Computed values

Within r2SCAN, monoclinic Au2Sr4Ba3 [C2/m, monoclinic] is found to have an EFG tensor eigenvalue V_zz for Au of 2.99 ×10²¹ V/m², a η of the EFG at Au of 0.59, an abs(C_Q) for Au of 39.5 MHz and a highest ν_NQR(Au) of 20.9 MHz.
tetragonal CeK2RbF8 [I-4m2, tetragonal] was studied in r2SCAN, where its magnetic Curie temperature equals 24 K, its D_sw equals 123 meV Å² and its exchange stiffness constant equals 0.22 pJ/m.
Within r2SCAN with spin–orbit coupling, Ruddlesden-Popper Fe2Sr3O6 is found to have a magnetocrystalline anisotropy energy per unit volume of -0.41 MJ/m³ and a magnetic anisotropy ΔE of -0.19 meV per magnetic atom.
The 193Ir Mössbauer parameters of orthorhombic PtIr2Mg8 [Immm, orthorhombic] was studied in r2SCAN, where its nuclear quadrupole splitting of Ir equals 0.52 mm/s, its EFG tensor eigenvalue V_zz for Ir equals 3.23 ×10²¹ V/m² and its η of the EFG at Ir equals 0.49.